First-principles data

Within DFT (r2SCAN), lithium bismuth sulfide (LiBi3S5) [C2/m] is found to have an ion-clamped dielectric constant of 11.34.
CsClO3 (caesium chlorate) [R3m] was studied in DFT (r2SCAN), where its ion-clamped dielectric constant equals 2.44, its lowest zone-center optical phonon frequency equals 79 cm^-1, its highest phonon frequency at Γ with the non-analytical term correction equals 1016 cm^-1 and its average frequency of the IR-active modes equals 93 cm^-1.
NaSCN [R3m] was studied in hybrid DFT (HSE06), where its ion-clamped dielectric constant equals 2.52, its lowest zone-center optical phonon frequency equals 66 cm^-1 and its highest phonon frequency at Γ with the non-analytical term correction equals 2182 cm^-1.
Within DFT (r2SCAN), lithium gold selenide (LiAuSe) [Cmcm] is found to have an ion-clamped dielectric constant of 6.46.